With PET-OMAD-S (machine-learned potential), we obtain for a neutral Pd-site vacancy (V_Pd) (4-fold site) in Pd₆Si₂Ge in P3 (27-atom cell, μ_i = μ_i(pure element)) a formation energy of 1.52 eV.